Calculated properties

GGA-PBE gives Hf2Ti3N5 (R-3m) (+2% biaxial strain in the (0001) plane) a mean density of states in a window of roughly ±0.2 eV centred on E_F of 0.397 states/eV per atom, a ΔE vs. the undeformed cell of 11.62 meV/atom and a mean in-plane stress σ_∥ (positive = tensile) of 8.801 GPa. LDA predicts that ordered Ti0.5Zr0.5C (P4/mmm, tetragonal) (fixed TiTaC2 cell) has a mean density of states in a window of roughly ±0.2 eV centred on E_F of 0.153 states/eV per atom and a Fermi velocity averaged over the Fermi surface of 5.018 10⁵ m/s. GGA-PBE gives CrMoN2 (P-3m1, trigonal) (uniaxially strained by +1.5% along [1-100]) a mean density of states in a window of roughly ±0.2 eV centred on E_F of 0.665 states/eV per atom and a Fermi velocity averaged over the Fermi surface of 4.414 10⁵ m/s. r²SCAN gives C3Si5 (Amm2) a mean density of states in a window of roughly ±0.2 eV centred on E_F of 0.223 states/eV per atom. GGA-PBEsol predicts that Co2Ni (Cm, monoclinic) (uniaxially strained by +2% along [001]) has a mean density of states in a window of roughly ±0.2 eV centred on E_F of 0.952 states/eV per atom, a spin polarisation in the vicinity of the Fermi level of -68.60 %, a maximum local spin moment of 1.630 Bohr magnetons, a ΔE vs. the undeformed cell of 3.341 meV/atom and a longitudinal stress in uniaxial tension (+) or compression (−) of 5.295 GPa. GGA-PBE predicts that Ru7Co (Pmmm, orthorhombic) has a mean density of states in a window of roughly ±0.2 eV centred on E_F of 1.199 states/eV per atom, a spin polarisation in the vicinity of the Fermi level of -5.63 % and a maximum local spin moment of 1.014 Bohr magnetons. GGA-PBE predicts that BaCaNb2O6 (P4/mmm) has a mean density of states in a window of roughly ±0.2 eV centred on E_F of 0.241 states/eV per atom. r²SCAN predicts that ordered Hf0.2Zr0.8N (R-3m, rhombohedral) has a mean density of states in a window of roughly ±0.2 eV centred on E_F of 0.343 states/eV per atom. r²SCAN predicts that TiReS4 (P-6m2, hexagonal) has a mean density of states in a window of roughly ±0.2 eV centred on E_F of 0.683 states/eV per atom. optB88-vdW gives Ti4VCN4 (R3m, rhombohedral) a mean density of states in a window of roughly ±0.2 eV centred on E_F of 0.474 states/eV per atom. r²SCAN gives HfNbO4 (R-3m, rhombohedral) (+3.6% strain along [0001], no Poisson relaxation) a mean density of states in a window of roughly ±0.2 eV centred on E_F of 0.916 states/eV per atom and a longitudinal stress in uniaxial tension (+) or compression (−) of 11.60 GPa. r²SCAN predicts that VBGe2 (R3m, rhombohedral) has a mean density of states in a window of roughly ±0.2 eV centred on E_F of 0.386 states/eV per atom and a Fermi velocity averaged over the Fermi surface of 5.602 10⁵ m/s. r²SCAN gives Al2Pb (P-3m1, trigonal) a mean density of states in a window of roughly ±0.2 eV centred on E_F of 0.451 states/eV per atom and a Fermi velocity averaged over the Fermi surface of 12.63 10⁵ m/s. PBE+D3(BJ) predicts that SnTe2 (tin ditelluride) (P-3m1, trigonal) (fixed PtTe2 cell) has a mean density of states in a window of roughly ±0.2 eV centred on E_F of 0.400 states/eV per atom and a Fermi velocity averaged over the Fermi surface of 11.59 10⁵ m/s. GGA-PBEsol gives MnZn (Pm-3m) a mean density of states in a window of roughly ±0.2 eV centred on E_F of 0.501 states/eV per atom, a Fermi velocity averaged over the Fermi surface of 3.121 10⁵ m/s, a spin polarisation in the vicinity of the Fermi level of -55.79 %, an elastic stiffness coefficient c12 of 134.8 GPa, an elastic stiffness coefficient c44 of 125.0 GPa and a maximum local spin moment of 2.717 Bohr magnetons. When Mn0.50Zn0.50 (alloy, β1, CsCl type, Pm-3m) is measured, the ordered moment is 3.4 μB (for Mn, canted, total Mn moment, neutron diffraction). r²SCAN predicts that Ti2Ga3 (P4/m, tetragonal) has a mean density of states in a window of roughly ±0.2 eV centred on E_F of 0.493 states/eV per atom. GGA-PBEsol gives an atomically thin sheet of TaWSe2S2 a mean density of states in a window of roughly ±0.2 eV centred on E_F of 0.506 states/eV per atom. PW91 gives ZrMoCu6 (Pmm2, orthorhombic) a mean density of states in a window of roughly ±0.2 eV centred on E_F of 0.428 states/eV per atom. GGA-PBEsol predicts that CuBiSe2 (R-3m, rhombohedral) has a mean density of states in a window of roughly ±0.2 eV centred on E_F of 0.147 states/eV per atom. GGA-PBE predicts that TiNiCuLi (P4mm) (remark: doubtful: the average over energy may be far from the value at the Fermi level itself, and can even change the other way) has a mean density of states in a window of roughly ±0.2 eV centred on E_F of 0.846 states/eV per atom. GGA-PBEsol predicts that KYHf2Te6 (Amm2, orthorhombic) has a mean density of states in a window of roughly ±0.2 eV centred on E_F of 0.204 states/eV per atom. GGA-PBEsol gives Cu2BC2 (I4/mmm) a mean density of states in a window of roughly ±0.2 eV centred on E_F of 0.336 states/eV per atom. vdW-DF-cx gives an atomically thin sheet of VSnS4 (fixed VSnSe4 cell) a mean density of states in a window of roughly ±0.2 eV centred on E_F of 0.470 states/eV per atom. GGA-PBEsol predicts that TaW2Ti (Pmmm, orthorhombic) (fixed TaW2Mo cell) has a mean density of states in a window of roughly ±0.2 eV centred on E_F of 1.230 states/eV per atom, a Fermi velocity averaged over the Fermi surface of 4.443 10⁵ m/s, a Drude plasma energy ħω_p averaged over directions of 7.520 eV and a ⟨ρλ⟩ (orientational average) of 4.972 10⁻¹⁶ Ω m². PW91 predicts that ScCoBC (P4mm, tetragonal) has a mean density of states in a window of roughly ±0.2 eV centred on E_F of 0.567 states/eV per atom. rev-vdW-DF2 predicts that WReS4 (P-6m2, hexagonal) has a mean density of states in a window of roughly ±0.2 eV centred on E_F of 0.547 states/eV per atom, a spin polarisation in the vicinity of the Fermi level of 15.11 % and a maximum local spin moment of 0.395 Bohr magnetons. MS2 predicts that ordered TaAs0.5P0.5 (Imm2, orthorhombic) has a mean density of states in a window of roughly ±0.2 eV centred on E_F of 0.129 states/eV per atom. LDA predicts that A15 V3Co (fixed V3Rh cell) (remark: doubtful) has a mean density of states in a window of roughly ±0.2 eV centred on E_F of 0.889 states/eV per atom. GGA-PBEsol gives Ag2CuSn (Pmn21, orthorhombic) (P = 8 GPa) a mean density of states in a window of roughly ±0.2 eV centred on E_F of 0.237 states/eV per atom. rev-vdW-DF2 gives HfTiMo2Si4 (Pmm2, orthorhombic) a mean density of states in a window of roughly ±0.2 eV centred on E_F of 0.531 states/eV per atom. WC predicts that L12 TiZn3 (uniaxially strained by +1% along [110]) has a mean density of states in a window of roughly ±0.2 eV centred on E_F of 0.761 states/eV per atom and a Fermi velocity averaged over the Fermi surface of 3.538 10⁵ m/s. RPBE predicts that rocksalt titanium(III) nitride (Fm-3m, cubic) (+2% biaxial strain parallel to (001), zero out-of-plane strain) has a mean density of states in a window of roughly ±0.2 eV centred on E_F of 0.466 states/eV per atom, a Fermi velocity averaged over the Fermi surface of 6.539 10⁵ m/s, a ΔE vs. the undeformed cell of 15.15 meV/atom and a mean in-plane stress σ_∥ (positive = tensile) of 11.38 GPa.